First-principles data

An O vacancy holding two H (charge 0) in amorphous ternary oxide containing indium and zinc in a mole ratio of 5 to 1 was studied in DFT-r2SCAN (remark: not checked against measurements; a learned potential made the glass; with the core hole its sign may differ; some sites aren't minima in HSE06; some sites include a lasting rearrangement of the glass), where its defect-induced change in the average initial-state 1s binding energy of the same oxygen atoms within 4 Å of the defect (mean across 8 sites) equals 0.02 eV, its initial-state chemical shift of the O 1s binding energy (average for neighbouring O atoms up to 4 Å from the defect, relative to their own defect-free values, lower end of the range over 8 sites) equals -0.07 eV, its initial-state O 1s binding energy shift (averaged over O atoms within 4 Å of the defect, relative to the same atoms in the defect-free structure, maximum of 8 sites) equals 0.08 eV and its 1σ scatter of initial-state O 1s core-level binding-energy shifts over 8 sites, each averaged over the O within 4 Å of the defect, with respect to the same atoms in the defect-free structure equals 0.05 eV. Within DFT-r2SCAN, an O atom (bonded to 1 Ga and 2 Zn; 2.81 Å from the defect) at interstitial H (charge -1; as H on metal; nearest metals Ga at 1.6 Å, Zn at 1.8 Å, Zn at 3.0 Å, Ga at 3.4 Å and Ga at 3.4 Å) in amorphous ternary oxide containing gallium and zinc in a mole ratio of 2 to 1 (remark: not checked against measurements; a learned potential made the glass; usually not the lowest form at this charge; without the cell's charged background, about 0.2 eV higher per unit of positive charge; with the core hole its sign may differ) is found to have an O 1s binding energy shift in the initial-state approximation, relative to the O mean in the pristine film of -0.57 eV and an initial-state contribution to the O 1s binding energy shift, referenced to the same atom with no defect present of -0.22 eV. An O atom (bonded to 1 In and 2 Ga; 2.99 Å from the defect) at an O vacancy holding one H (charge -1; as H on metal; the missing O was bonded to 1 In and 2 Ga; nearest metals Ga at 1.8 Å, In at 2.4 Å, Ga at 2.8 Å, In at 3.4 Å and Ga at 3.5 Å) in amorphous phase of In-Ga-Zn-O with 3:2:1 cation stoichiometry was studied in DFT-r2SCAN (remark: not checked against measurements; a learned potential made the glass; it may ionize in a larger cell; metals trap two of the electrons, and in HSE06 such forms are almost never as stable as charge +1; without the cell's charged background, about 0.2 eV higher per unit of positive charge; with the core hole its sign may differ), where its O 1s binding energy shift in the initial-state approximation, relative to the O mean in the pristine film equals -0.18 eV and its initial-state contribution to the O 1s binding energy shift, referenced to the same atom with no defect present equals -0.05 eV. An O vacancy holding two H (charge 0) in amorphous ternary oxide containing indium and zinc in a mole ratio of 1 to 3 was studied in DFT-r2SCAN (remark: not checked against measurements; a learned potential made the glass; with the core hole its sign may differ; some sites include a lasting rearrangement of the glass), where its defect-induced change in the average initial-state 1s binding energy of the same oxygen atoms within 4 Å of the defect (mean across 7 sites) equals -0.01 eV, its initial-state chemical shift of the O 1s binding energy (average for neighbouring O atoms up to 4 Å from the defect, relative to their own defect-free values, lower end of the range over 7 sites) equals -0.07 eV, its initial-state O 1s binding energy shift (averaged over O atoms within 4 Å of the defect, relative to the same atoms in the defect-free structure, maximum of 7 sites) equals 0.03 eV and its 1σ scatter of initial-state O 1s core-level binding-energy shifts over 7 sites, each averaged over the O within 4 Å of the defect, with respect to the same atoms in the defect-free structure equals 0.03 eV. Within DFT-r2SCAN, an O atom (bonded to 2 In and 1 Zn; 2.79 Å from the defect) at an O vacancy with one H 3.1 Å away (charge -1; as H on metal; the missing O was bonded to 1 In, 2 Ga and 1 Zn; the metals nearest to the vacant site are Zn at 1.6 Å, In at 2.0 Å, Ga at 2.3 Å, In at 3.2 Å and Ga at 3.4 Å) in low-density non-crystalline InGaZnO4 (mass density 5.24 g/cm³) (remark: not checked against measurements; a learned potential made the glass; it may ionize in a larger cell; metals trap two of the electrons, and in HSE06 such forms are almost never as stable as charge +1; without the cell's charged background, about 0.2 eV higher per unit of positive charge; with the core hole its sign may differ) is found to have an O 1s binding energy shift in the initial-state approximation, relative to the O mean in the pristine film of -0.45 eV and an initial-state contribution to the O 1s binding energy shift, referenced to the same atom with no defect present of -0.18 eV. Within DFT-r2SCAN, an O atom (bonded to 1 In and 2 Ga; 2.49 Å from the defect) at an O vacancy holding one H (charge -1; as H on metal; the missing O was bonded to 1 In and 2 Ga; nearest metals Ga at 1.4 Å, Ga at 1.6 Å, In at 2.4 Å, Ga at 2.8 Å and Ga at 3.4 Å) in amorphous ternary oxide containing indium and gallium in a mole ratio of 1 to 5 (remark: not checked against measurements; a learned potential made the glass; metals trap two of the electrons, and in HSE06 such forms are almost never as stable as charge +1; without the cell's charged background, about 0.2 eV higher per unit of positive charge; with the core hole its sign may differ) is found to have an O 1s binding energy shift in the initial-state approximation, relative to the O mean in the pristine film of -0.52 eV and an initial-state contribution to the O 1s binding energy shift, referenced to the same atom with no defect present of -0.24 eV. An O atom (bonded to 3 Ga; 2.75 Å from the defect) at an O vacancy (charge +2; the missing O was bonded to 3 Ga; nearest metals Ga at 1.8 Å, Ga at 2.5 Å, Ga at 2.5 Å, Ga at 2.5 Å and Ga at 3.1 Å) in Ga2O3 with an amorphous structure was studied in DFT-r2SCAN (remark: not checked against measurements; a learned potential made the glass; includes a lasting rearrangement of the glass; without the cell's charged background, about 0.2 eV higher per unit of positive charge; with the core hole its sign may differ), where its O 1s binding energy shift in the initial-state approximation, relative to the O mean in the pristine film equals 0.35 eV and its initial-state contribution to the O 1s binding energy shift, referenced to the same atom with no defect present equals 0.51 eV. Within DFT-r2SCAN, an O atom (bonded to 3 Ga; 2.92 Å from the defect) at an O vacancy with one H 2.1 Å away (charge -1; as H on metal; the missing O was bonded to 3 Ga; the metals nearest to the vacant site are Ga at 1.5 Å, Ga at 1.7 Å, Ga at 2.5 Å, Ga at 3.5 Å and Zn at 3.5 Å) in amorphous Ga-Zn oxide (Ga:Zn = 5:1) (remark: not checked against measurements; a learned potential made the glass; metals trap two of the electrons; without the cell's charged background, about 0.2 eV higher per unit of positive charge; with the core hole its sign may differ) is found to have an O 1s binding energy shift in the initial-state approximation, relative to the O mean in the pristine film of -0.24 eV and an initial-state contribution to the O 1s binding energy shift, referenced to the same atom with no defect present of -0.21 eV. An O atom (bonded to 3 In and 1 Ga; 3.84 Å from the defect) at interstitial H (charge -1; as H on metal; nearest metals In at 1.8 Å, Ga at 2.1 Å, In at 2.7 Å, In at 2.9 Å and In at 3.3 Å) in amorphous In-Ga oxide (In:Ga = 3:1) was studied in DFT-r2SCAN (remark: not checked against measurements; a learned potential made the glass; usually not the lowest form at this charge; without the cell's charged background, about 0.2 eV higher per unit of positive charge; with the core hole its sign may differ), where its O 1s binding energy shift in the initial-state approximation, relative to the O mean in the pristine film equals 0.16 eV and its initial-state contribution to the O 1s binding energy shift, referenced to the same atom with no defect present equals 0.08 eV. Within DFT-r2SCAN, an O atom (bonded to 3 In and 1 Zn; 2.83 Å from the defect) at interstitial H (charge -1; as H on metal; nearest metals Zn at 1.6 Å, Zn at 2.4 Å, In at 2.7 Å, In at 3.3 Å and In at 3.4 Å) in amorphous In-Zn oxide (In:Zn = 2:1) (remark: not checked against measurements; a learned potential made the glass; usually not the lowest form at this charge; without the cell's charged background, about 0.2 eV higher per unit of positive charge; with the core hole its sign may differ) is found to have an O 1s binding energy shift in the initial-state approximation, relative to the O mean in the pristine film of -0.57 eV and an initial-state contribution to the O 1s binding energy shift, referenced to the same atom with no defect present of -0.18 eV. An O atom (bonded to 1 In, 2 Ga and 1 Zn; 3.02 Å from the defect) at interstitial H (charge +1; as a hydroxyl; nearest metals Ga at 2.4 Å, Ga at 2.5 Å, Ga at 2.6 Å, In at 2.8 Å and Zn at 2.8 Å) in amorphous phase of In-Ga-Zn-O with 2:3:1 cation stoichiometry was studied in DFT-r2SCAN (remark: not checked against measurements; a learned potential made the glass; without the cell's charged background, about 0.2 eV higher per unit of positive charge; with the core hole its sign may differ), where its O 1s binding energy shift in the initial-state approximation, relative to the O mean in the pristine film equals 0.33 eV and its initial-state contribution to the O 1s binding energy shift, referenced to the same atom with no defect present equals -0.01 eV. An O atom (bonded to 1 In and 2 Zn; to 1 In and 3 Zn without the defect; 3.16 Å from the defect) at an O vacancy holding one H (charge -1; as H on metal; the missing O was bonded to 3 In and 1 Zn; nearest metals In at 2.0 Å, In at 2.1 Å, Zn at 2.4 Å, Zn at 3.2 Å and Zn at 3.2 Å) in amorphous In-Ga-Zn oxide (In:Ga:Zn = 2:1:3) was studied in DFT-r2SCAN (remark: not checked against measurements; a learned potential made the glass; it may ionize in a larger cell; metals trap two of the electrons, and in HSE06 such forms are almost never as stable as charge +1; includes a lasting rearrangement of the glass; without the cell's charged background, about 0.2 eV higher per unit of positive charge; with the core hole its sign may differ), where its O 1s binding energy shift in the initial-state approximation, relative to the O mean in the pristine film equals -0.62 eV and its initial-state contribution to the O 1s binding energy shift, referenced to the same atom with no defect present equals -0.48 eV. An O atom (bonded to 1 Ga and 2 Zn; to 1 Ga and 3 Zn without the defect; 3.01 Å from the defect) at an O vacancy (charge +2; the missing O was bonded to 2 Ga and 1 Zn; nearest metals Zn at 2.3 Å, Ga at 2.9 Å, Ga at 2.9 Å, Zn at 3.0 Å and Zn at 3.2 Å) in amorphous ternary oxide containing gallium and zinc in a mole ratio of 1 to 5 was studied in DFT-r2SCAN (remark: not checked against measurements; a learned potential made the glass; includes a lasting rearrangement of the glass; without the cell's charged background, about 0.2 eV higher per unit of positive charge; with the core hole its sign may differ), where its O 1s binding energy shift in the initial-state approximation, relative to the O mean in the pristine film equals -0.16 eV and its initial-state contribution to the O 1s binding energy shift, referenced to the same atom with no defect present equals -0.76 eV. Within DFT-r2SCAN, an O atom (bonded to 4 Zn; 2.69 Å from the defect) at interstitial H (charge -1; as H on metal; nearest metals Zn at 1.7 Å, Ga at 1.8 Å, Zn at 2.6 Å, Ga at 2.7 Å and Zn at 2.7 Å) in amorphous ternary oxide containing gallium and zinc in a mole ratio of 1 to 1 (remark: not checked against measurements; a learned potential made the glass; usually not the lowest form at this charge; without the cell's charged background, about 0.2 eV higher per unit of positive charge; with the core hole its sign may differ) is found to have an O 1s binding energy shift in the initial-state approximation, relative to the O mean in the pristine film of -0.63 eV and an initial-state contribution to the O 1s binding energy shift, referenced to the same atom with no defect present of -0.06 eV. An O atom (bonded to 1 In and 3 Zn; 3.05 Å from the defect) at an O vacancy holding one H (charge +1; as H on metal; the missing O was bonded to 1 In and 2 Zn; nearest metals Zn at 1.7 Å, Zn at 1.7 Å, Zn at 2.8 Å, In at 3.0 Å and In at 3.3 Å) in amorphous phase of In-Ga-Zn-O with 1:1:4 cation stoichiometry was studied in DFT-r2SCAN (remark: not checked against measurements; a learned potential made the glass; includes a lasting rearrangement of the glass; without the cell's charged background, about 0.2 eV higher per unit of positive charge; with the core hole its sign may differ), where its O 1s binding energy shift in the initial-state approximation, relative to the O mean in the pristine film equals -0.01 eV and its initial-state contribution to the O 1s binding energy shift, referenced to the same atom with no defect present equals -0.26 eV. An O atom (bonded to 4 Zn; 3.11 Å from the defect) at an O vacancy (charge +2; the missing O was bonded to 1 Ga and 3 Zn; nearest metals Zn at 1.7 Å, Zn at 2.4 Å, Ga at 2.4 Å, Zn at 3.0 Å and Ga at 3.3 Å) in amorphous phase of In-Ga-Zn-O with 1:1:2 cation stoichiometry was studied in DFT-r2SCAN (remark: not checked against measurements; a learned potential made the glass; includes a lasting rearrangement of the glass; without the cell's charged background, about 0.2 eV higher per unit of positive charge; with the core hole its sign may differ), where its O 1s binding energy shift in the initial-state approximation, relative to the O mean in the pristine film equals 0.37 eV and its initial-state contribution to the O 1s binding energy shift, referenced to the same atom with no defect present equals 0.11 eV.